{"compound": "hydroxylated α-cristobalite SiO2(101) (single silanols, 4.9 OH/nm²)", "system": "band of the O-H stretch of OH bonded to Hf (one mode per cell) at the reacting site after the step Hf-O-H* + ZnEt2 → Hf-O-ZnEt* + C2H6 (earlier: HfCl4 binds at O-H and loses Cl as HCl, then H2O replaces the grafted group's Cl with OH, releasing HCl (three times)), 1.6 nm² supercell", "method": "DFT (PBEsol)", "remark": "another conformer than in r2SCAN+rVV10; the product may have lower forms", "mean bond distance of the stretching bonds [Å]": 0.969}